Simulation summary

- ordered WS1.5Se0.5 in Pc, freestanding sheet, 1-layer slab: HSE06+D3 calculated Eg 2.4 eV
- niobium tungsten sulfide NbW3S8 in Pm, freestanding sheet, 2 monolayers: rVV10 calculated Eg 0.0 eV